Crystal, Space group, Theory, Nearest-neighbour Sc–Rh distance [angstrom], Nearest-neighbour Mg–Rh distance [angstrom], Nearest-neighbour Rh–In distance [angstrom]
Sc2MgRh4In, R-3m, r²SCAN, 2.71, 2.73, 2.76